Calculated properties

ordered Sn0.5Si0.5O2 (Cmmm); PBEsol; ε(0) 12.9
ordered Mg0.5Zn0.5Cu3 (P4/mmm), under biaxial strain of +0.8% in the (110) plane; r2SCAN; out-of-plane strain normal to (110) -0.652 %
CoRu (P2/m); PBEsol; heat of formation 0.16 eV per atom
high quartz (silicon dioxide), under biaxial strain of -1.2% in the (10-10) plane; PBEsol (remark: doubtful); directionally averaged hole effective mass (harmonic mean) 2.464 m₀